Calculated properties

formula  system  theory  remark  E_f (q = -1) [eV]
interstitial O in amorphous In-Ga-Zn oxide (In:Ga:Zn = 4:1:1)  at a site where it rests at charge 0 as a peroxide ion, with O bonded to Ga at 1.94 Å, Zn at 2.11 Å, In at 2.47 Å, and O bonded to In at 2.25 Å, In at 2.29 Å, Fermi level at the conduction band minimum, against ½O2  r2SCAN  a learned potential made the glass; not checked against measurements, and a related check on crystals missed; a single hole may be bound too weakly; one site in one model  0.02
interstitial H near the Si(001)/Al2O3 interface  0.2 Å into the amorphous Al2O3 from interface 1, the upper (001) face of Si against Al2O3, bonded to 1 O at charge +1, bonded to 1 Si at charge -1, Fermi level at the VBM of Si, against H2 molecules  HSE06  one site in one model; not checked against measurements  1.19